Computed values

Task: estimate the r2SCAN0 result for cubic BaSrZrTiO6 (space group F-43m, #216).
Answer: computed bandgap 5.05 eV